r²SCAN gives orthorhombic Zr3Zn3Al intermetallic (space group Imm2) a mean Bader charge (Zr) of 1.12 e, a mean Bader charge (Zn) of -1.18 e and a mean Bader charge (Al) of 0.20 e. r²SCAN predicts that Sc6Se2S (space group P21/c) has a mean Bader charge (Se) of -1.78 e and a mean Bader charge (S) of -1.74 e. r2SCAN+U predicts that monoclinic V2P2O7 (space group C2/m) has a mean Bader charge (V) of 1.60 e, a mean Bader charge (P) of 3.91 e and a mean Bader charge (O) of -1.57 e. r²SCAN predicts that rhombohedral La3Ni7Cu2 intermetallic (space group R-3m) has a mean Bader charge (La) of 1.24 e, a mean Bader charge (Ni) of -0.47 e and a mean Bader charge (Cu) of -0.23 e.